Calculated properties

Q: What does DFT-HSE06 give for La6Bi2Te3Se (space group C2/m)?
A: The theoretical bandgap energy is 0.00 eV.

Task: estimate the DFT-HSE06 result for BaCu$_{6}$Sn$_{2}$ (space group P4/mmm).
Answer: theoretical bandgap energy 0.00 eV

Q: What does DFT-HSE06 give for BaSrGe (space group P4/nmm)?
A: The theoretical bandgap energy is 0.27 eV.

Task: estimate the DFT-r2SCAN result for LiSr$_{2}$GeH (space group P2$_{1}$/m).
Answer: theoretical bandgap energy 0.86 eV

Task: estimate the DFT-r2SCAN result for La$_{2}$Pd$_{6}$SnB (space group R$\bar{3}$m).
Answer: theoretical bandgap energy 0.00 eV

Q: What does DFT-r2SCAN give for Cu$_{2}$PrSn$_{2}$ (space group P4/nmm, #129) (remark: 4f levels left out)?
A: The theoretical bandgap energy is 0.00 eV.

Task: estimate the DFT-HSE06 result for C$_{14}$H$_{12}$CoN$_{8}$ (space group P$\bar{1}$).
Answer: theoretical bandgap energy 2.95 eV

Q: What does DFT-HSE06 give for AmV2(P2O7)2 (space group P-1)?
A: The theoretical bandgap energy is 0.20 eV.

Task: estimate the DFT-HSE06 result for Na3As (space group P63cm).
Answer: theoretical bandgap energy 0.72 eV

Task: estimate the DFT-r2SCAN result for KNaLi$_{2}$(SO$_{4}$)$_{2}$ (space group P2$_{1}$2$_{1}$2$_{1}$).
Answer: theoretical bandgap energy 6.19 eV

Q: What does r2SCAN+rVV10 give for CaSn$_{3}$S$_{4}$ (space group Pm)?
A: The theoretical bandgap energy is 0.57 eV.

Task: estimate the DFT-HSE06 result for Br$_{4}$Cs$_{2}$I$_{2}$Ti (space group I4/mmm, #139).
Answer: theoretical bandgap energy 2.11 eV
In experiments on Br4Cs2I2Ti (phase not stated), the band gap is 1.38 eV.

Task: estimate the DFT-HSE06 result for Y$_{4}$Hf$_{3}$O$_{12}$ (space group P$\bar{1}$).
Answer: theoretical bandgap energy 6.12 eV

Task: estimate the DFT-r2SCAN result for VCrRh$_{6}$ (space group P4/mmm).
Answer: theoretical bandgap energy 0.00 eV

Task: estimate the DFT-r2SCAN result for Ba7Ga4Ge9 (space group Fmm2).
Answer: theoretical bandgap energy 0.00 eV

Q: What does DFT-HSE06 give for (NH$_{4}$)$_{2}$S$_{2}$O$_{8}$ (space group P2$_{1}$/c)?
A: The theoretical bandgap energy is 6.30 eV.

Task: estimate the DFT-HSE06 result for Sr$_{2}$ScWO$_{6}$ (space group P$\bar{1}$).
Answer: theoretical bandgap energy 0.97 eV

Task: estimate the DFT-HSE06 result for CaMg6MnO8 (space group P4/mmm).
Answer: theoretical bandgap energy 3.07 eV

Q: What does DFT-r2SCAN give for Pd$_{3}$Cu$_{2}$Au$_{4}$ (space group C2/m)?
A: The theoretical bandgap energy is 0.00 eV.

Q: What does DFT-HSE06 give for BaSr$_{2}$CuF$_{8}$ (space group P$\bar{1}$)?
A: The theoretical bandgap energy is 5.43 eV.

Task: estimate the DFT-r2SCAN result for BaLaSn$_{2}$ (space group Cmcm).
Answer: theoretical bandgap energy 0.00 eV

Task: estimate the GW (G₀W₀@r2SCAN) result for Ga$_{2}$GeTe (space group I$\bar{4}$2d).
Answer: theoretical bandgap energy 1.18 eV

Task: estimate the DFT-HSE06 result for Li$_{2}$SnBr$_{4}$ (space group C2/m).
Answer: theoretical bandgap energy 3.04 eV

Q: What does GW (G₀W₀@r2SCAN) give for TlDyS$_{2}$ (space group R$\bar{3}$m) (remark: 4f levels left out)?
A: The theoretical bandgap energy is 2.56 eV.

Task: estimate the DFT-HSE06 result for ScMgRhSn (space group F$\bar{4}$3m).
Answer: theoretical bandgap energy 0.53 eV

Q: What does r2SCAN+U give for TlInNpBr$_{6}$ (space group P4$_{2}$nm)?
A: The theoretical bandgap energy is 1.08 eV.

Task: estimate the DFT-r2SCAN result for Mn2RhSi (space group I-4m2).
Answer: theoretical bandgap energy 0.00 eV

Task: estimate the r2SCAN+rVV10 result for RbLaCdS3 (space group Cmcm).
Answer: theoretical bandgap energy 2.94 eV

Q: What does DFT-HSE06 give for ThNbN$_{3}$ (space group Cmcm)?
A: The theoretical bandgap energy is 1.95 eV.

Task: estimate the DFT-HSE06 result for molybdenum sesquioxide (space group R$\bar{3}$c).
Answer: theoretical bandgap energy 2.80 eV

Task: estimate the DFT-HSE06 result for Tl$_{2}$HgPaI$_{6}$ (space group R3).
Answer: theoretical bandgap energy 3.08 eV

Q: What does DFT-HSE06 give for C$_{12}$H$_{15}$BN$_{2}$ (space group P2$_{1}$/m)?
A: The theoretical bandgap energy is 3.99 eV.